DFT results

α-quartz SiO2 in P3221, Hf on Si's site next to a vacancy of O, net spin 0 μB at charge +2 and 1 μB at charge +1, in a metastable form at charge +2; HSE06 (remark: one charge is never the lowest (negative U); one vibration describes it poorly; such values missed their lab check); Huang–Rhys factor S for relaxation in charge state +2 from the geometry of charge state +1: 75; ħω_eff, charge state q = +2, along the +2/+1 configuration coordinate: 47 meV; Huang–Rhys factor S for relaxation in charge state +1 from the geometry of charge state +2: 57; ħω_eff, charge state q = +1, along the +2/+1 configuration coordinate: 27 meV; emission linewidth at 0 K for electron capture by the +2 charge state: 0.49 eV
m-HfO<sub>2</sub>, (H<sub>i</sub> + H<sub>i</sub>) complex, μ<sub>tot</sub>(q = 0) = 0 μB, μ<sub>tot</sub>(q = -1) = 1 μB; HISS (remark: one charge is never the lowest (negative U); one vibration describes it poorly; from an extrapolated curve; such values missed their lab check); Huang–Rhys factor S for relaxation in charge state -1 from the geometry of charge state 0: 19